Calculated properties

When Ta-site Ru in amorphous Ta50N32O18 (mean over sites) is calculated with RPBE on r2SCAN geometries (remark: not checked against measurements; a learned potential made the glass; the electronic state varies in some hops; sites were chosen for an easy hop of the host's atom), the barrier to hop into a neighbouring Ta vacancy is 1.87 eV.
When Ta-site Ag in amorphous Ru37Ta37N26 (mean over sites) is calculated with PBEsol on r2SCAN geometries (remark: not checked against measurements; a learned potential made the glass; only 2 sites gave a value; sites were chosen for an easy hop of the host's atom), the barrier to hop into a neighbouring Ta vacancy is 0.25 eV.
When Ta-site Pd in amorphous Ta36Si14N50 (mean over sites) is calculated with PBEsol on r2SCAN geometries (remark: not checked against measurements; a learned potential made the glass; the glass settled further at some sites; only 1 site gave a value; sites were chosen for an easy hop of the host's atom), the barrier to hop into a neighbouring Ta vacancy is 0.47 eV.
We ran RPBE on r2SCAN geometries on W on Ta's site in amorphous Ta4N (mean over sites) (remark: not checked against measurements; a learned potential made the glass; sites were chosen for an easy hop of the host's atom) and found that its barrier to hop into a neighbouring Ta vacancy is 1.21 eV.
When Ta-site Mo in amorphous Ta50Si20N30 (mean over sites) is calculated with PBEsol on r2SCAN geometries (remark: not checked against measurements; a learned potential made the glass; the electronic state varies in some hops; sites were chosen for an easy hop of the host's atom), the barrier to hop into a neighbouring Ta vacancy is 1.83 eV and the activation energy of the vacancy hop relative to Ta's own (barrier difference less binding) is 0.01 eV.
We ran r2SCAN on Ta-site Mg in amorphous Ta50N32O18 (mean over sites) (remark: not checked against measurements; a learned potential made the glass; other atoms move most in some hops; sites were chosen for an easy hop of the host's atom) and found that its barrier to hop into a neighbouring Ta vacancy is 0.41 eV and its activation energy of the vacancy hop relative to Ta's own (barrier difference less binding) is -1.34 eV.
When Ta-site Au in amorphous Ta50Si20N30 (mean over sites) is calculated with r2SCAN (remark: not checked against measurements; a learned potential made the glass; only 1 site gave a value; sites were chosen for an easy hop of the host's atom), the barrier to hop into a neighbouring Ta vacancy is 1.00 eV and the activation energy of the vacancy hop relative to Ta's own (barrier difference less binding) is -1.44 eV.
We ran RPBE on r2SCAN geometries on Zn on Ta's site in amorphous Ta2N (mean over sites) (remark: not checked against measurements; a learned potential made the glass; some hops end in hardly any well; only 1 site gave a value; sites were chosen for an easy hop of the host's atom) and found that its barrier to hop into a neighbouring Ta vacancy is 0.38 eV and its activation energy of the vacancy hop relative to Ta's own (barrier difference less binding) is -0.73 eV.